Relaxed structures from a DFT study of Cd on Sn's site in SnO2 (P42/mnm)

They can include metastable forms, forms that only their symmetry keeps from distorting, and reference structures, such as a clean host or a free molecule. Many lattices were held, and may come from another functional. Learned potentials proposed many of the starting structures, and made any amorphous part.

A supercell with the defect (1 Cd, 80 O and 39 Sn atoms, charge -1, net moment 1 μB), relaxed in HSE06:
120
Lattice="9.5191 -4.7596 -6.4013 -4.7596 -9.5191 6.4013 -9.5191 4.7596 -6.4013" pbc="T T T"
O 0.977 -0.977 -11.059
O 1.496 -3.349 -9.572
O -1.473 -1.465 -9.591
Sn 0.028 -0.029 -9.593
O -3.318 1.465 -9.603
O -3.838 -5.668 -8.014
O -0.914 -3.831 -8.001
O 3.839 -3.846 -7.987
Sn -2.383 -2.383 -8.003
Sn 2.392 -2.386 -7.991
O -3.846 -0.925 -8.001
O 0.935 -0.934 -7.972
O -5.687 0.92 -8.001
O -3.235 -7.996 -6.402
O -1.432 -6.189 -6.4
O 3.303 -6.218 -6.4
Sn -4.759 -4.769 -6.404
Sn 0.008 -4.752 -6.398
Sn 4.771 -4.765 -6.399
O -3.304 -3.305 -6.402
O 1.464 -3.302 -6.39
O 6.214 -3.299 -6.405
O -6.218 -1.458 -6.403
O -1.463 -1.459 -6.402
Sn -4.764 0 -6.402
Sn 0 0 -6.401
O -8.058 1.455 -6.397
O -3.31 1.458 -6.412
O -0.907 -8.593 -4.79
O 3.832 -8.592 -4.807
Sn -7.14 -7.14 -4.811
Sn -2.372 -7.136 -4.802
Sn 2.379 -7.14 -4.802
Sn 7.135 -7.149 -4.803
O -3.833 -5.669 -4.796
O 0.931 -5.677 -4.796
O 5.666 -5.69 -4.792
O -5.684 -3.836 -4.805
O -0.916 -3.831 -4.797
O 3.834 -3.836 -4.802
Sn -7.138 -2.379 -4.802
Sn -2.383 -2.382 -4.8
Sn 2.378 -2.372 -4.792
O -8.595 -0.927 -4.803
O -3.845 -0.923 -4.803
O 0.916 -0.915 -4.8
O -5.696 0.914 -4.809
Sn -7.142 2.384 -4.78
O -5.699 -8.578 -4.708
O -1.406 -11.01 -3.172
Sn 0.009 -9.527 -3.199
Sn 4.749 -9.517 -3.206
O -3.292 -8.05 -3.189
O 1.459 -8.062 -3.199
O 6.208 -8.067 -3.202
O -6.229 -6.206 -3.202
O -1.449 -6.213 -3.2
O 3.298 -6.217 -3.199
Sn -9.513 -4.761 -3.2
Sn -4.763 -4.761 -3.203
Sn 0.003 -4.758 -3.198
Sn 4.753 -4.758 -3.201
O -8.058 -3.302 -3.202
O -3.31 -3.306 -3.201
O 1.47 -3.313 -3.199
O -10.968 -1.452 -3.199
O -6.218 -1.458 -3.202
O -1.468 -1.469 -3.213
Sn -9.509 -0.002 -3.195
Sn -4.768 0.008 -3.203
O -3.354 1.491 -3.23
O 0.94 -0.941 -1.693
Sn 2.382 -11.903 -1.621
O 0.936 -10.433 -1.593
O -5.676 -8.604 -1.601
O -0.915 -8.596 -1.598
O 3.836 -8.592 -1.598
Sn -7.137 -7.147 -1.609
Sn -2.377 -7.138 -1.601
Sn 2.378 -7.14 -1.599
O -8.594 -5.683 -1.599
O -3.844 -5.688 -1.604
O 0.924 -5.683 -1.596
O -0.927 -3.85 -1.605
O -10.425 -3.829 -1.609
O -5.691 -3.842 -1.605
Sn -11.894 -2.37 -1.599
Sn -7.138 -2.379 -1.599
Sn -2.388 -2.383 -1.599
Sn 2.381 -2.379 -1.59
O -8.592 -0.927 -1.594
O -3.852 -0.926 -1.612
O -1.45 -10.977 0.011
O 3.299 -10.974 -0.004
Sn 0.004 -9.519 0.001
O -3.296 -8.061 0.001
O 1.458 -8.061 0.001
O -10.973 -6.22 0.004
O -6.224 -6.217 -0.011
O -1.455 -6.215 0
Sn -9.53 -4.754 -0.003
Sn -4.767 -4.767 -0.003
Sn 0 -4.75 0.003
O -8.063 -3.301 -0.001
O -3.328 -3.33 -0.002
O -1.525 -1.523 0.001
Cd 0 0 0
O 0.927 -10.439 1.6
O -5.695 -8.585 1.57
O -0.914 -8.594 1.6
Sn -7.152 -7.133 1.589
Sn -2.376 -7.136 1.602
O -8.599 -5.673 1.586
O -3.845 -5.688 1.6
O -0.922 -3.852 1.612
O -1.442 -10.984 3.202
Sn -4.788 -9.49 3.192
O -3.287 -8.054 3.189
O -6.256 -6.169 3.171
O -5.736 -8.541 4.657
